crystal, symmetry, system, method, remark, result
RuY, Pm-3m, [111] axis strained uniaxially by -2.25%, r2SCAN meta-GGA, -, lattice constant a 3.386 Å; density 8.128 g/cm³; mean distance to the nearest neighbour 2.872 Å; shortest distance from Y to its first shell of neighbours 2.872 Å; longest distance from Y to its first shell of neighbours 2.953 Å; mean transverse strain 0.849 %
AuSmGe, Cmc2₁, ε_biax = -3% in the (0001) plane, DFT (PBEsol), -, volume 21.7 Å³ per atom
TeBr, P-1, -, HSE06@PBE, -, calculated smallest direct gap 1.559 eV
WNb₃, Immm, -, PET-OMat-S (machine-learned potential), -, shear modulus (Hill average) 29.67 GPa; Young's modulus (Hill average) 84.70 GPa; Poisson's ratio (Hill average) 0.427; longitudinal speed of sound in a polycrystal 4.637 km/s; transverse speed of sound in a polycrystal 1.653 km/s; elastic Debye temperature 214.6 K
ZrSi₅C₃Ge₃, P3m1, -, PET-MAD-S 1.6 (machine-learned potential), without LO-TO splitting, highest zone-center phonon frequency 822 cm⁻¹
AlNb₂TiC₃, R3m, -, PET-OMat-S (machine-learned potential), -, elastic constant C11 365.9 GPa; elastic constant C12 101.1 GPa; elastic constant C13 110.9 GPa; elastic constant C33 302.0 GPa; elastic constant C44 -15.27 GPa
Ga2Al4N3As3, Cm, -, DFT (PBEsol), -, volume 16.1 Å³ per atom
Ga₂BN₃, Imm2, at a pressure of 2.5 GPa, MACE-MPA-0 (machine-learned potential), without LO-TO splitting, highest zone-center phonon frequency 856 cm⁻¹
FeNaRb₂Br₆, Fm-3m, -, mBEEF, not the ground state, volume 32.2 Å³ per atom
HfRh4Zn2Si, P4/mmm, -, HSE06 hybrid DFT, -, volume 13.9 Å³ per atom
ordered Hf₀.₈Zr₀.₂S₂, C2/m, [010]–[001] shear strain: +1.5%, evGW0@r2SCAN, -, calculated smallest direct gap 2.065 eV
NiPdK₂H₆, P-3m1, -, MACE-MPA-0 (machine-learned potential), -, shear modulus (Hill average) 15.79 GPa; Young's modulus (Hill average) 41.18 GPa; elastic constant C11 47.74 GPa; elastic constant C12 21.28 GPa; elastic constant C13 8.77 GPa; elastic constant C33 176.4 GPa
Ga4BN4As, R3m, at 2 GPa, DFT-LDA, -, density of states within about 0.2 eV of the Fermi level 0.124 states/eV per atom
SnZr₃, I-4, -, r2SCAN meta-GGA, -, formation energy -0.39 eV per atom
YCuO3, R-3c, +1.6% biaxial strain in the (0001) plane, HSE06 hybrid DFT, -, "density of states within about 0.2 eV of the Fermi level 0.174 states/eV per atom; energy relative to the unstrained cell 5.976 meV/atom; mean in-plane stress, positive in tension 5.524 GPa"
Al₃Au₃Zr₂Sc, Amm2, ε_biax = +1% in the (001) plane, r2SCAN meta-GGA, -, calculated band gap 0.00 eV